Computed values

formula & symmetry & case & theory & result \\
\hline
alpha-cobalt metal(10$\bar{1}$0) surface & P6$_{3}$/mmc & 12.8 Å slab & LDA (VWN) & density of states within about 0.2 eV of the Fermi energy 0.906 states/eV per atom; DOS spin polarization near E$_{F}$ -61.37 %; maximum spin magnetic moment on a single atom 1.786 Bohr magnetons \\
IrNiSi$_{2}$(0 1 0) surface & Pmc2$_{1}$ & 11.9 Å slab & PBE & mean nearest-neighbour distance 2.327 Å; vertical distance between the film's topmost and bottommost nuclei 10.77 Å; closest atom–atom distance 2.311 Å \\